DFT results

| formula | case | method | remark | trap energy ET − EV for the 0/-1 transition, with respect to the GaAs valence band [eV] |
|---|---|---|---|---|
| O vacancy with added H near the Al2O3/Ga-terminated GaAs(001) interface | 0.1 Å into the amorphous Al2O3 from interface 1, the upper cation-terminated (001) face of GaAs against Al2O3 | r2SCAN | one site in one model; a metastable level in HSE06; the same calculation in HSE06 missed its lab check | 0.54 |